Simulation summary

FeSi2 (P4/mmm, #123) was studied in DFT (PBEsol), where its length of lattice vector a equals 2.676 Å and its c equals 5.107 Å. Experiment gives FeSi2 (P4/mmm) a = 2.695 Å (α). Hf3Co7Ni2 (C2/m) was studied in DFT (PBEsol), where its density of states N(E) averaged over approximately EF ± 0.4 eV equals 1.215 states/eV per atom, its degree of spin polarisation around EF equals -28.01 % and its max. atomic spin moment ms equals 0.887 μB. Within optB88-vdW, Ge6TaTi2 (C222, #21) is found to have a density of states N(E) averaged over approximately EF ± 0.4 eV of 0.361 states/eV per atom. Chlorine on the nitrogen site (ClN) (site 3 of 3) in CNNbTa (P3m1, #156) (on 1 of 12 sublattice sites) was studied in r2SCAN+D3(BJ)-ATM, where its substitution energy equals 4.85 eV. Cu3Ga2Y2 (C2/m, #12) was studied in r2SCAN meta-GGA, where its compression modulus equals 91 GPa. Within HSE06 hybrid DFT, germanium on the indium site (GeIn) in Hf4In2N7Sc (C2/m, #12) (on 1 of 4 sublattice sites) is found to have a density of states N(E) averaged over approximately EF ± 0.4 eV of 0.130 states/eV per atom. Within HSE06 hybrid DFT, Hg2Mg3SSe5Zn (Cm, #8) is found to have a ΔH_mix relative to Hg2Zn4SSe5 (Cm) and Hg2Mg4SSe5 (Cm) of 2.531 meV atom⁻¹. Within r2SCAN meta-GGA, a neutral Al-on-Hf antisite in Hf2PdNi3Al2 (P-4m2) (32-atom cell) is found to have a mean outward relaxation of the nearest neighbours around the defect of -0.054 Å and a maximum atomic displacement in the host lattice of 0.167 Å. Within DFT (PBEsol), the D019 Co3Ti(10-10) surface (8.7 Å thick film) is found to have a γ_surf of 2.63 J/m^2. Within HSE06 hybrid DFT, the Au2MnSn6(001) surface (Immm, #71) (14.3 Å thick film) (remark: doubtful) is found to have a work function of 4.38 eV. A neutral vacant barium site (Va_Ba) in Ba2O9V5 (P4/mmm, #123) (simulation box of 32 atoms) was studied in DFT (PBEsol), where its density of states N(E) averaged over approximately EF ± 0.4 eV equals 0.393 states/eV per atom. Within r2SCAN meta-GGA, a 2D sheet of HfSe8Ti2Zr is found to have an ionisation energy of 5.66 eV. the As2CaCu2(100) surface (P4/nmm, #129) (4.1 Å thick film) was studied in r2SCAN meta-GGA, where its density of states N(E) averaged over approximately EF ± 0.2 eV equals 0.465 states/eV per atom. Aluminum on the gallium site (AlGa) (site 1 of 6) in As4Ga6InP3 (Cm, #8) (on 1 of 18 sublattice sites) was studied in DFT-LDA, where its calculated largest gap near EF equals 0.418 eV and its calculated electronic gap between occupied and empty levels equals 0.418 eV. The (001) surface of ZrTaSi (I4/mmm) (7.3 Å film) was studied in HSE06 hybrid DFT, where its calculated band-gap energy equals 0.00 eV. Within r2SCAN+D3(BJ), Si substituting for Bi in Mg2BiPO6 (Cmcm) (1 in 4) is found to have a net magnetic moment of the simulation cell (spin only) of 1 μB and a max. atomic spin moment ms of 0.182 μB. Within BEEF-vdW, the CuSr(11-20) surface (R-3m, #166) (6.4 Å thick film) is found to have a work function of 3.04 eV. Within DFT (PBEsol), the (010) surface of Fe3Al2 (Fdd2) (9.2 Å film) is found to have a work function of 4.46 eV. Ti2WNi (P4/mmm) was studied in DFT (PBEsol), where its volume equals 14.4 Å³ per atom. Within DFT (PBEsol), Mg8SiSn3 (Pm-3m, #221) is found to have a polycrystalline shear modulus in the Voigt-Reuss-Hill approximation of 29.10 GPa, a Hill-averaged Young's modulus of 72.10 GPa, a second-order elastic constant C11 of 80.57 GPa, a second-order elastic constant C12 of 28.75 GPa, a second-order elastic constant C44 of 31.45 GPa and a Poisson's ratio (Voigt–Reuss–Hill average) of 0.239. Within vdW-DF2, sulfur on the chlorine site (SCl) in trigonal Cl6InNa3 (on 1 of 24 sublattice sites) is found to have a net magnetic moment of the simulation cell (spin only) of 1 μB and a max. atomic spin moment ms of 0.526 μB. A neutral vacant nickel site (VNi) (14-fold site) in Al5CoNi2Ru2 (P4mm, #99) (simulation box of 40 atoms) was studied in DFT-LDA, where its density of states N(E) averaged over approximately EF ± 0.4 eV equals 0.463 states/eV per atom. Nitrogen on the sulfur site (NS) in LiLuS2 (R-3m, #166) (on 1 of 14 sublattice sites) was studied in SevenNet-l3i5 (machine-learned potential), where its substitution energy equals 2.34 eV. The neutral indium self-interstitial (In_i) in Br6InRb2Sc (R-3, #148) (simulation box of 30 atoms) was studied in r2SCAN+rVV10, where its calculated largest gap near EF equals 1.947 eV and its calculated electronic gap between occupied and empty levels equals 0.228 eV.